Q: What does LDA give for NbPt₂Ni intermetallic (I4̄m2)?
A: The E_f is -0.6 eV atom⁻¹.

Q: What does HSE06 give for TaYN₂O (Pmc2₁)?
A: The E_f is -2.0 eV atom⁻¹.

Q: What does r2SCAN give for W₃Nb intermetallic (Pm3̄n)?
A: The E_f is 0.2 eV atom⁻¹.

Q: What does PET-OMAD-S (machine-learned potential) give for NbVAs₂P₂ (Cm)?
A: The E_f is -0.6 eV atom⁻¹.

Task: estimate the LAK result for Zr₃BN (R32) (remark: doubtful: it includes the strain energy of another functional's geometry).
Answer: E_f -1.0 eV atom⁻¹

Task: estimate the PBEsol result for rubidium calcium chloride (RbCa₂Cl₅) (Immm).
Answer: E_f -2.4 eV atom⁻¹

Task: estimate the PBEsol result for silver gold oxide (Ag₃Au₃O₄) (R3̄m).
Answer: E_f 0.0 eV atom⁻¹

Task: estimate the SOGGA result for TiSrP₂O₈ (C2/m) (remark: doubtful: it includes the strain energy of another functional's geometry).
Answer: E_f -2.8 eV atom⁻¹

Q: What does LAK give for aluminum nitride (AlN) (P6₃/mmc) (remark: doubtful: it includes the strain energy of another functional's geometry)?
A: The E_f is -1.2 eV atom⁻¹.
In the lab, AlN (hexagonal, P63mc) shows a formation enthalpy of -318.6 kJ/mol.

Q: What does LDA give for strontium copper iodide (Sr₂CuI₆) (C2/m) (remark: doubtful: it includes the strain energy of another functional's geometry)?
A: The E_f is -1.5 eV atom⁻¹.

Task: estimate the revTPSS result for In₃As₂Sb (Imm2) (remark: doubtful: it includes the strain energy of another functional's geometry).
Answer: E_f -0.1 eV atom⁻¹

Task: estimate the MS1 result for GaGeSb (P3̄m1).
Answer: E_f 0.0 eV atom⁻¹

Task: estimate the PET-OMAD-S (machine-learned potential) result for CuAu4Sn (C2/m).
Answer: E_f 0.0 eV atom⁻¹

Task: estimate the HSE06 result for BiPbO₂I (I4mm).
Answer: E_f -1.1 eV atom⁻¹

Task: estimate the PET-OMat-S (machine-learned potential) result for PdRb₂SSe (Imm2).
Answer: E_f -0.9 eV atom⁻¹

Task: estimate the r2SCAN+D4 result for SiSeSF5 (Cm) (remark: doubtful: it includes the strain energy of another functional's geometry).
Answer: E_f -2.3 eV atom⁻¹